non-crystalline SiO2 carrying 4.1 Si-CH3 terminations per nm² of surface, C atom (in C4F5; bonded to 2 F and 2 C) of reacted hexafluorobutadiene (split into C5H3F5 (with CH3 from the slab, with no bond to the surface) and F (on Si)), surface coverage 0.69 nm⁻²
functional: HSE06 ΔSCF on r2SCAN+rVV10 geometries
remark: not checked against measurements; one small patch, and a learned potential made the glass; other products may be lower
C 1s binding energy minus that of C bonded to 2 F and C in gaseous C4F6: -0.55 eV